Simulation summary

Formula, Symmetry, Case, Theory, Defect formation energy [eV]
Zn4BeS5, I-4m2, "neutral Be vacancy, Be-rich", r2SCAN meta-GGA, 4.64
YRh4B4, P42/nmc, "neutral Rh vacancy, μ_Rh at the Rh-rich limit", r2SCAN meta-GGA, 2.36
3R-WSe2, -, "neutral Se vacancy, 3a position, fractional coordinates 0, 0, 0.25, selenium-rich environment", r²SCAN+rVV10, 3.06
Cu6Sn5, C2/c, "neutral Cu vacancy, Wyckoff position 4e at (0, 0.16, 0.25), Cu-rich limit", r2SCAN meta-GGA, -0.01